Simulation summary

SiO2 on Si(001) under 1.5% biaxial compression, Si atom (bonded to 1 O at 1.64 Å and 3 Si at 2.30 to 2.33 Å; 2.4 Å into the Si from the interface) in a stack by PBEsol ΔSCF on HSE06 geometries (remark: atoms' shifts narrowly missed their lab check; one small model of the interface; the frozen core made Si's shifts 12% too large in test molecules) => Si 2p XPS peak shift towards higher binding energy from the average position inside the elemental silicon 0.46 eV, ΔE$_B$(Si 2p, initial state) relative to the Si interior mean 0.10 eV, Si 2p final-state shift vs. the mean BE inside the Si layer 0.36 eV
diamond cubic Si (space group Fd-3m), Ir on Si's site, charge -1, atom: Si with 3 Si at 2.33 Å and 1 Ir at 2.34 Å, 2.3 Å from the defect by r2SCAN ΔSCF (remark: such values missed their lab check; one k-point can split like atoms by about 0.3 eV; the frozen core may make Si's shifts 10 to 20% too large) => Si 2p core-electron binding energy shift (ΔCEBE) relative to the pristine lattice -1.02 eV, initial-state Si 2p binding-energy shift with respect to the pristine crystal -0.98 eV, final-state contribution to the Si 2p core-level shift relative to the perfect crystal -0.04 eV
4H-SiC with a nitrided SiO$_2$ dielectric on its polar faces, Si atom (bonded to 4 O at 1.61 to 1.65 Å; 2.8 Å from the defect's centre; 2.1 Å into the amorphous SiO2 from the interface at the C face (000-1) of 4H-SiC) at interstitial O (charge 0; 0.5 Å into the 4H-SiC from the interface at the C face (000-1) of 4H-SiC) in a stack by HSE06 ΔSCF (remark: atoms' shifts narrowly missed their lab check; one small model of the interface; a lower structure may be missing; the frozen core made Si's shifts 12% too large in test molecules) => Si 2p core-level shift relative to the same atom in the defect-free structure 0.05 eV